DFT results

1. amorphous InGaZnO4 bearing 6.9 OH groups per square nanometer, adsorbed product of the step O-H* + Hf(NMe2)4 → O-Hf(NMe2)3* + HNMe2, coverage 0.86 per nm²: r2SCAN on r2SCAN+rVV10 geometries (remark: one small patch, and a learned potential made the glass; the surface is metastable, as it has a lower form; the product may have lower forms) change in the vacuum energy level from the adsorbate-free to the adsorbate-covered surface -0.32 eV
2. aqueous conversion of [Cd(C2H6O7P2)(H2O)4] (octahedral, singlet, ligand bound by 2 phosphoryl O, protonated at alcohol O and phosphoryl O ×2) to [Cd(C2H6O7P2)(H2O)3] (trigonal bipyramidal, singlet, ligand bound by 2 phosphoryl O, protonated at alcohol O and phosphoryl O ×2), balanced by liquid water; ligand, in any protonation state: 1-hydroxyethane-1,1-diphosphonate: PBE0-D3(BJ)/SMD//B3LYP-D4 with no outer waters (remark: not checked against measurements) standard Gibbs energy difference (products − reactants) at 25 °C 4.3 kJ mol⁻¹
3. gas-phase protolysis Ir(EtCp)(chd) + HCl → Ir(chd)Cl + EtCpH, EtCpH: 1-ethylcyclopentadiene, chd: 1,3-cyclohexadiene: ωB97X-D3(BJ) Δ_rS(298 K, 1 bar) 57.1 J/(mol K), vibrational zero-point term in Δ_rH 7.8 kJ mol⁻¹
4. amorphous oxide with a metal composition of In:Ga:Zn = 5:1:6, O atom (bonded to 2 In and 2 Zn; 3.27 Å from the defect) at interstitial H (charge -1; as a hydroxyl; nearest metals In at 2.5 Å, In at 2.6 Å, Zn at 2.6 Å, Zn at 2.7 Å and In at 2.9 Å): HSE06 on r2SCAN geometries (remark: such values missed their lab check; a learned potential made the glass; it may ionize in a larger cell; metals trap two of the electrons, and in HSE06 such forms are almost never as stable as charge +1; includes a lasting rearrangement of the glass) C_Q(¹⁷O) -3.04 MHz
5. amorphous HfO2 with 6.7 OH per nm², reaction O-[C3H9Si]* + Hf(OtBu)4 → O-Hf(OtBu)3* + [C3H9Si]OtBu (Hf(OtBu)4 = tetrakis(tert-butoxo)hafnium) at a full inhibitor layer of (dimethylamino)trimethylsilane (bound by SiMe3(NMe2) + H* → SiC3H9* + C2H7N; 2.5 per nm²), 1.19 nm² cell, gas at 10 Pa: transition-state theory on rev-vdW-DF2//r2SCAN+rVV10 (remark: not checked against measurements; crowded by its periodic images; one patch of a glass that a learned potential made; with estimated vibrations) log10(net TOF / s⁻¹) at 150 °C, without competing reactions -25.2, log10(net TOF / s⁻¹) at 250 °C, without competing reactions -21.9, log10(net TOF / s⁻¹) at 350 °C, without competing reactions -19.7
6. 4H-silicon carbide, O in an interstitial position (O_i), 4H polytype, charge -2, no free-carrier scattering, 1e20 defects/cm³, averaged over directions: PBEsol (partly with r2SCAN force constants) + T-matrix and Boltzmann transport (remark: the same calculation in r2SCAN missed its lab check on dopants that give free carriers; the defect's scattering is probably a little low) drop in κ_lat at T = 300 K 40 %, extra thermal resistivity at T = 300 K 1.6 m K/kW
7. aqueous conversion of [Fe(CN)3(H2O)3] (octahedral, doublet, ligand bound by 3 C) to [Fe(CN)3(H2O)3] (octahedral, sextet, ligand bound by 3 C), ligand, in any protonation state: cyanide: ωB97M-V/SMD//B3LYP-D4 with no outer waters (remark: not checked against measurements) standard Gibbs energy difference (products − reactants) at 25 °C 31.7 kJ mol⁻¹
8. amorphous In-Zn oxide (In:Zn = 1:1), O atom (bonded to 3 In and 1 Zn; 3.93 Å from the defect) at an O vacancy holding two H (charge 0; as two H on metals; the missing O was bonded to 4 In; nearest metals In at 2.1 Å, In at 2.2 Å, In at 2.2 Å, In at 2.3 Å and Zn at 3.5 Å): LAK on r2SCAN geometries (remark: such values missed their lab check; a learned potential made the glass) C_Q(¹⁷O) 1.54 MHz
9. gas-phase dissociative ionization e⁻ + Pd(allyl)(OH) → Pd(allyl)⁺ + OH + 2 e⁻: B2GP-PLYP-D3(BJ)//ωB97X-D3(BJ) (remark: not checked against measurements) 0 K thermochemical limit for the reaction 9.74 eV
10. tausonite (STO), In at the Ti position (InTi): r2SCAN with HSE06 band edges (remark: a further charge may be stable; this method missed its lab check) only stable charge state -1 e
11. dissociation of cyclo[CH2CH2CH2CH2CH]* into cyclo[CH2CH2CH2CHCH]* and H* on the Si-terminated IrSi(011) surface (axes b < a < c): RPBE//rev-vdW-DF2 (remark: not checked against measurements) reaction energy with each species adsorbed separately 0.42 eV
12. amorphous SiO2 with 4.1 OH per nm², C atom (in a molecule with no bond to the surface; bonded to H, 2 C and Ru; one of 5 alike) of intact adsorbed (2,4-dimethylpentadienyl)(ethylcyclopentadienyl)ruthenium, coverage 0.69 per nm²: r2SCAN ΔSCF on r2SCAN+rVV10 geometries (remark: not checked against measurements; one small patch, and a learned potential made the glass; the surface is metastable, as it has a lower form) core-level C 1s binding-energy shift (relative to C bonded to H, 2 C and Ru in gaseous Ru(EtCp)(dmpd), 1.43, 1.43 and 2.22 Å from its heavy neighbours) 0.12 eV, initial-state part of the C 1s shift (relative to C bonded to H, 2 C and Ru in gaseous Ru(EtCp)(dmpd), 1.43, 1.43 and 2.22 Å from its heavy neighbours) 0.75 eV, final-state (screening) part of the C 1s shift (relative to C bonded to H, 2 C and Ru in gaseous Ru(EtCp)(dmpd), 1.43, 1.43 and 2.22 Å from its heavy neighbours) -0.63 eV
13. bilayer of α-In2Se3 (fourfold side up) on α-In2Se3 (fourfold side down) in AbBcA AcBbA stacking, at -4% biaxial strain, sites lettered from the bottom, anions in capitals: r2SCAN+rVV10 (remark: not checked against measurements; a layer's own planes slip at some shifts, so it may keep its form only by symmetry) relative stacking energy (AbBcA BaCcB set to zero) 82.10 meV per unit cell, vertical distance between the nearest atomic planes of adjacent layers 3.840 Å
14. initially clean Mo(110) after adsorption of 14.3 S atoms per nm², reaction S(g) → S(surface), 0.84 nm² cell: r2SCAN+rVV10 (remark: this method missed its lab check; a rebuilt layer, which a real surface needn't reach) mean energy of reaction for building up this coverage from zero -5.09 eV
15. surface reaction SiClF2* → SiF2* + Cl* on the Si-terminated MnP-type RhSi(011) surface (axes b < a < c): rev-vdW-DF2 (remark: not checked against measurements) reaction energy with each species adsorbed separately -0.45 eV
16. Sc,F-codoped polar orthorhombic ZrO2 (Pca2₁) with Sc on 12.5% of cation sites and F on 6.25% of anion sites, stress-free, one quasi-random Zr28Sc4O60F4 cell, single domain, axis 1 the long one and 3 along the polarization as counted from fluorite: DFT (PBEsol) (remark: not checked against measurements) elastic constant C44 77 GPa, elastic constant C55 80 GPa, elastic constant C66 110 GPa
17. rutile TiO2 with 1 V for Ti and 1 N for O in 8 formula units, lowest arrangement found, stress-free, space group Cm, the ideal rutile cell's axes a ≤ b: DFT-LDA (remark: the same calculation in PBEsol on the r2SCAN+rVV10 structure missed its lab check) ion-clamped dielectric constant in the a direction 7.71, b-axis optical permittivity 7.71, clamped-ion dielectric constant in the c direction 9.14
18. amorphous In-Ga-Zn oxide (In:Ga:Zn = 1:3:6), O atom (of a hydroxyl; neighbours Ga at 2.01 Å (which has 4 O), Zn at 2.07 Å (4 O), In at 2.27 Å (5 O); H at 1.013 Å; 1.01 Å from the defect) at interstitial H (charge +1; as a hydroxyl; nearest metals Ga at 2.4 Å, In at 2.6 Å, In at 2.6 Å, Zn at 2.7 Å and Zn at 2.9 Å), 1 eV broadening, energy scale calibrated to ZnO's measured peak: LAK with a full core hole on r2SCAN geometries (remark: not checked against measurements; a learned potential made the glass) O K-edge absorption cross section at the 1st of 2 peaks 0.97 Mb, O K-edge XAS intensity at the top of peak 2 of 2 (as a cross section) 1.53 Mb
19. gaseous Zn(OEt)2, name: diethoxozinc: ωB97X-D3(BJ) distance from the zinc centre to a ligand oxygen atom 1.771 Å, O–Zn–O angle 175 deg
20. free-standing single layer of InSe with one Se atom missing: HSE06 hybrid DFT (remark: such values missed their lab check) (+/0) CTL above the VBM 0.36 eV, donor ionization energy (+/0) 1.90 eV, charge-state transition energy E(+1/0) on the absolute vacuum scale -6.07 eV
21. Ca-doped, O-deficient tetragonal Hf0.5Zr0.5O2 (P42/nmc) with Ca on 3.12% of cation sites and compensating vacancies on 1.56% of O sites, clamped to the polar phase's (111) plane at +2% biaxial strain, in its own lowest orientation, one quasi-random Zr16Hf15CaO63 cell: r2SCAN meta-GGA (remark: the same calculation in r2SCAN+rVV10 missed its lab check; the tetragonal cell is distorted, and is tetragonal only on average; linear only in small fields) direction-averaged clamped-strain static permittivity 58.3, static ε_zz at fixed strain, z along the film normal and the fourfold axis at about 55° to z 40.6, minimum principal static dielectric constant (clamped, constant strain) 19.8, intermediate principal static dielectric constant at constant strain 41.9, highest principal component of the static clamped-strain permittivity 113.2
22. amorphous In-Ga-Zn oxide (In:Ga:Zn = 5:1:3), O atom (bonded to 2 In and 2 Zn; 2.71 Å from the defect) at an O vacancy (charge +2; the missing O was bonded to 3 In and 1 Zn; nearest metals In at 2.3 Å, In at 2.7 Å, Zn at 2.7 Å, In at 2.8 Å and In at 3.4 Å): r2SCAN meta-GGA (remark: not checked against measurements; a learned potential made the glass; includes a lasting rearrangement of the glass; without the cell's charged background, about 0.2 eV higher per unit of positive charge; with the core hole its sign may differ) initial-state chemical shift of the O 1s binding energy from its mean in the defect-free film 0.52 eV, O 1s binding energy shift without final-state effects, relative to the same atom in the absence of the defect 0.30 eV
23. the reaction cyclo[C(CH2CH3)CH2CH2CHCH]* → EtCpH* + H* on Co(0001), EtCpH: 1-ethylcyclopentadiene: harmonic transition-state theory on r2SCAN+rVV10//rev-vdW-DF2 (remark: the same calculation in rev-vdW-DF2 missed its lab check on barriers) log10 of the forward rate constant in s⁻¹ at 200 °C 10.6, log10 of the forward rate constant in s⁻¹ at 300 °C 11.1, log10 of the forward rate constant in s⁻¹ at 400 °C 11.4, log10(k_rev/s⁻¹) at 300 °C, per site at unit coverages 6.4
24. cyclo[CH(SiI2)CHCHCHCH](ads) → Cp(ads) + SiI2(ads) on the Si-terminated (111) surface of C54-TiSi2: RPBE//rev-vdW-DF2 (remark: not checked against measurements; the surface itself rearranges) reaction energy with each species adsorbed separately -0.29 eV
25. amorphous In-Ga-Zn oxide (In:Ga:Zn = 1:1:2), O atom (bonded to 2 In and 1 Zn; 3.97 Å from the defect) at interstitial H (charge +1; as a hydroxyl; nearest metals Ga at 2.3 Å, Zn at 2.4 Å, Ga at 2.7 Å, Zn at 2.9 Å and Ga at 3.6 Å): LAK on r2SCAN geometries (remark: such values missed their lab check; a learned potential made the glass) C_Q(¹⁷O) 5.45 MHz
26. free-standing (111) slab of polar orthorhombic (Pca21) ZrO2 with 10 cation layers, polar axis c, with 1 × (OH⁻ added on the positive face and H⁺ added on the negative face) per 46 Å² cell: r2SCAN+rVV10 (remark: not checked against measurements) ⟨q_Bader⟩ of cations in cation layer 1 (numbered from the surface that P points to) 2.65 e, ⟨q_Bader⟩ of cations in cation layer 2 (numbered from the surface that P points to) 2.68 e, ⟨q_Bader⟩ of cations in cation layer 3 (numbered from the surface that P points to) 2.68 e, ⟨q_Bader⟩ of cations in cation layer 4 (numbered from the surface that P points to) 2.68 e, ⟨q_Bader⟩ of cations in cation layer 5 (numbered from the surface that P points to) 2.68 e, ⟨q_Bader⟩ of cations in cation layer 6 (numbered from the surface that P points to) 2.68 e
27. β-silicon nitride (No. 176), complex formed by Al at the Si position and H in an interstitial position (Al_Si–H_i), charge -1, spin 1/2, about Cs symmetry, nucleus: Si with 4 N at 1.70 to 1.75 Å, 3.0 Å from the atom with the most spin, mean of 2 alike: DD-PBE0 on HSE06 geometries (remark: this charge is never the stable one) atomic spin population (Voronoi partitioning) 0.000 electrons
28. amorphous SiOCN with 11% H (modelled as Si40O40N18C10H14), one CO2 molecule, at one cell's bottleneck, in a ring of 8 Si, 2 C, 1 N and 5 O atoms, centred 1.86 Å from the nearest atom of the undisturbed glass, closest contact C to H 2.35 Å: transition-state theory on r2SCAN+rVV10 (remark: not checked against measurements; the glass is a bond-switching model; may hold only below about 10^3 Pa; for the intact gas, which may also react with the glass; uncertain by an order of magnitude or more; a real film may be far more permeable) log10 of that cell's dilute-gas permeability in mol/(m s Pa) at 25 °C -34.1
29. bare RuAl(110) surface, surface Al atom (bonded to 6 Ru and Al, and to F of the adsorbate; 0.2 Å above the adsorbate-free surface's top heavy atom; one of 2 alike) beside intact adsorbed MoF6, coverage 1.00 per nm²: RPBE ΔSCF on r2SCAN+rVV10 geometries (remark: its lab check passed, but had no case like this; partly dissociated, with a bond stretched by over 18%; at best metastable, as a reacted form is lower) Al 2p3/2 binding energy shift relative to the substrate peak 0.70 eV
30. adsorbed NH2N on Ru(0001): rev-vdW-DF2 net QTAIM charge on the adsorbate -0.51 e, change in work function due to adsorption of one adsorbate per 1.02 nm² -0.84 eV, highest harmonic vibrational frequency of the adsorbate 3420 cm-1
31. AlN(10-10) with 1 ML NH2 atop surface Al and 1 ML H atop surface N (one per site), band of the symmetric N-H stretch of weakly hydrogen-bonded NH2 bonded to Al (3 modes per cell) at the reacting site before the step N-H* + Hf(NEtMe)4 → N-Hf(NEtMe)3* + HNEtMe, 0.9 nm² cell: rev-vdW-DF2 mean length of the bonds involved in the stretch 1.025 Å
32. the Σ67 (337)[1-10] symmetric tilt grain boundary in diamond-cubic Ge: HSE06 hybrid DFT (remark: from thin grains and few k-points, so it can be tenths of an eV off; a lower structure may exist; may depend on the cell's size) calculated energy gap 0.84 eV, topmost occupied level with respect to the bulk VBM -0.30 eV, lowest empty level referenced to the bulk CBM -0.17 eV